compound; space group; case; method; remark; result
rhombohedral Al5P2As3; R3m; V_{P} (q = 0) defect (site 2 of 2), 40-site supercell; GGA-PBEsol; doubtful: the moment doesn't fit the electron count, so bands are partly filled on this k-mesh; "net spin moment of the cell 0.778 μB; largest spin moment on one atom 0.048 μB"
trigonal AlBNP; P3m1; V_{N} (q = 0) defect, -1% biaxial epitaxial strain on (0001) (ordered-phase indexing), 36-atom simulation cell; GGA-PBE; doubtful; "net spin moment of the cell 0.480 μB; largest spin moment on one atom 0.075 μB"
triclinic SnHfGe2Si2N8; P1; V_{Ge} (q = 0) defect (site 1 of 2), 28-site supercell; r²SCAN; -; net spin moment of the cell 2 μB
rhombohedral Ti2BiNaO6; R3; In_{Ti} defect (3-fold site), 1 in every 8 substituted; r²SCAN; -; "net spin moment of the cell 1 μB; largest spin moment on one atom 0.172 μB"
Ta2O5; C2/m; P substituting for O (site 1 of 3), 5% P; GGA-PBEsol; -; "net spin moment of the cell 1 μB; largest spin moment on one atom 0.336 μB"
monoclinic AlGa2Sc3N6; Cm; C_{N} defect (site 4 of 6), 1 in every 18 substituted; GGA-PBE; -; "net spin moment of the cell 1 μB; largest spin moment on one atom 0.302 μB"
SnPtS2Se2; P3m1; N substituting for S (next to 3 Pt), 1 in 8; HSE; -; "net spin moment of the cell 1 μB; largest spin moment on one atom 0.620 μB"
CoCuAl2; P4/mmm; neutral Cu-on-Co antisite, 32-atom cell; LDA; doubtful; net spin moment of the cell 0.018 μB
tetragonal ZrHfSi2O8; I-4m2; Bi_{Si} defect (site 1 of 2), 1 in every 6 substituted; RPBE; -; "net spin moment of the cell 1 μB; largest spin moment on one atom 0.290 μB"
MnSe; R-3m; Ga substituting for Mn, 1 in 14; PBE+U; -; "net spin moment of the cell 4 μB; largest spin moment on one atom 4.544 μB"
cubic In2Ge2O7; -; V_{Ge} (q = 0) defect, 44-site supercell; r2SCAN+D3(BJ); -; "net spin moment of the cell 4 μB; largest spin moment on one atom 0.575 μB"
trigonal AlGaB4N6; P3m1; Ge_{Al} defect, 1 in every 4 substituted; GGA-PBE; -; "net spin moment of the cell 1 μB; largest spin moment on one atom 0.289 μB"
trigonal Hg6Se5Te; P3m1; V_{Hg} (q = 0) defect (site 5 of 6), 36-site supercell; r²SCAN; doubtful: the moment doesn't fit the electron count, so bands are partly filled on this k-mesh; "net spin moment of the cell 0.829 μB; largest spin moment on one atom 0.073 μB"
Cd2SSe; P3m1; As substituting for Se (site 1 of 3), 1 in 9; r²SCAN; doubtful: the moment doesn't fit the electron count, so bands are partly filled on this k-mesh; "net spin moment of the cell 0.556 μB; largest spin moment on one atom 0.139 μB"
ZnO; P42/mnm; Cu substituting for Zn, 6.25% Cu; GGA-PBEsol; -; "net spin moment of the cell 1 μB; largest spin moment on one atom 0.555 μB"
trigonal Al2GaN3; P3m1; C_{N} defect (site 2 of 6), with 16.7% carbon; GGA-PBE; doubtful; "net spin moment of the cell 0.210 μB; largest spin moment on one atom 0.116 μB"
trigonal ZnPbSSe; P3m1; Bi_{Pb} defect (4-fold site), 1 in every 8 substituted; PBE+D3(BJ); doubtful: the moment doesn't fit the electron count, so bands are partly filled on this k-mesh; "net spin moment of the cell 0.557 μB; largest spin moment on one atom 0.060 μB"
rhombohedral MnO; R-3m; Cl_{O} defect, 1 in every 14 substituted; GGA-PBEsol; doubtful; "net spin moment of the cell 0.004 μB; largest spin moment on one atom 3.789 μB"
tetragonal Pb4SeTe3; P4/mmm; Sb_{Te} defect (site 2 of 2), with 8.33% antimony; r²SCAN; doubtful: the moment doesn't fit the electron count, so bands are partly filled on this k-mesh; "net spin moment of the cell 0.681 μB; largest spin moment on one atom 0.116 μB"
CaF2; Fm-3m; In substituting for Ca, 1 in 8; HSEsol; doubtful; "net spin moment of the cell 1 μB; largest spin moment on one atom 0.278 μB"
monoclinic FeNaO2; C2/m; Pb_{Na} defect, 1 in every 8 substituted; PW91+U; -; "net spin moment of the cell 0.998 μB; largest spin moment on one atom 4.196 μB"
MoSSe; P-6m2; neutral Mo-on-S antisite, 24-atom cell; PBE+D2; -; "net spin moment of the cell 2 μB; largest spin moment on one atom 1.546 μB"
cubic Zn4SeS3; P-43m; Ga_{Zn} defect, 1 in every 16 substituted; GGA-PBEsol; -; "net spin moment of the cell 0.926 μB; largest spin moment on one atom 0.175 μB"
WPCl; -; neutral P-on-Cl antisite in a sheet, 36-atom cell; GGA-PBEsol; doubtful; net spin moment of the cell 1.997 μB